r2SCAN+rVV10 run on shorted metal-ferroelectric-metal structure of Pca2_1 Hf0.5Zr0.5O2(001) with O-terminated IrO2(100) as top and bottom electrodes, 8 cation planes thick, ordered alloy, rutile IrO2 strained to fit the film, abrupt single-domain model, polarization counted from cubic fluorite, with 1 O removed for each outermost cation at its top interface, polarized toward the top interface (remark: not checked against measurements; some inner layers became tetragonal or distorted; an electrode reconstructed) finished: out-of-plane zero-field polarization of the structure at the film center, relative to cubic fluorite = 27.5 μC cm⁻², electric displacement field at the center of the film = 22.4 μC cm⁻², relative change in out-of-plane lattice spacing from bulk to film center at the same in-plane lattice = 0.6 %
r2SCAN+rVV10 run on a shorted capacitor of polar (Pca21) Hf0.5Zr0.5O2 (111) between Ru(0001) electrodes, 6 cation planes thick, ordered alloy, hcp Ru strained to fit the film, abrupt single-domain model, polarization counted from cubic fluorite, with W in place of the metal of the electrode's first plane at its top interface, polarized toward the top interface (remark: not checked against measurements; the film became distorted at an interface) finished: out-of-plane zero-field polarization of the structure at the film center, relative to cubic fluorite = 26.3 μC cm⁻², electric displacement field at the center of the film = 24.7 μC cm⁻², relative change in out-of-plane lattice spacing from bulk to film center at the same in-plane lattice = 0.2 %, average out-of-plane polar cation–anion displacement in the bulk = 0.17 angstrom
r2SCAN+rVV10 run on wurtzite Ga0.67Sc0.33N(0001) thin-film capacitor with its top and bottom Cu(111) electrodes shorted together, MFM stack with abrupt interfaces, single-domain FE of 8 cation layers, lower-fraction cation in ordered zigzag chains, FCC copper strained to the FE lattice (remark: not checked against measurements) finished: out-of-plane zero-field polarization of the structure at the film center, relative to the layered hexagonal phase = 114.9 μC cm⁻², electric displacement field at the center of the film = 115.0 μC cm⁻², relative change in out-of-plane lattice spacing from bulk to film center at the same in-plane lattice = 0.1 %, average out-of-plane polar cation–anion displacement in the bulk = 0.58 angstrom